Calculated properties

- pyrite-type palladium diselenide(100) surface, 6.2 Å film: PET-OMat-S (machine-learned potential) surface energy γ 0.19 J/m2
- In3PAs2 in I-4m2: DFT (r2SCAN) unit cell dimension a 4.274 angstrom, c 18.10 angstrom, density 5.277 g/cm^3, average nearest-neighbor distance ⟨dNN⟩ 2.607 angstrom, min. internuclear distance 2.579 angstrom
- monoclinic Ga2Al3As4Sb in No. 8, silicon dopant on a gallium site (next to 1 As and 3 Sb), 1 in 6: PBE+D3(BJ) (remark: doubtful: it includes the strain energy of another functional's geometry) energy of substitution 1.14 eV
- SnSSe in P-3m1, sheet, 2 layers: PBE+D3(BJ) cleavage energy 0.35 J/m2
- orthorhombic MoWSi4 in No. 65: DFT (PBEsol) K0 227 GPa
- ScHfSi in P63/mmc, (10-10) surface, 8.1 Å film: DFT (PBE) work function φ 3.25 eV
- rhombohedral GeSb2Se2Te2 in No. 160, two-dimensional crystal, 1 layer: hybrid DFT (HSE06) (remark: doubtful) EA 5.12 eV
- BaCu2As2 in I4/mmm, (101) surface, 7.9 Å film: optB88-vdW computed energy band gap 0.00 eV
- trigonal Mo2S3Se in No. 156, neutral molybdenum vacancy (next to 6 S), 24-atom cell, from the pure elements: DFT (LDA) (remark: doubtful: it includes the strain energy of another functional's geometry) formation energy E_f 7.11 eV
- monoclinic LaYNb2O8 in No. 3: DFT (PBEsol) E_f -3.27 eV atom⁻¹
- Ta3Fe in Fm-3m: DFT (r2SCAN) elastic Debye temperature θD 279.4 K
- tetragonal Ga2AlAs3 in No. 119, zinc dopant on a gallium site, 1 in 10: DFT (PBE) unit cell dimension a 4.079 angstrom, c 17.16 angstrom, average distance from the dopant site to its 4 nearest neighbors 2.470 angstrom, change in cell volume per atom -0.248 %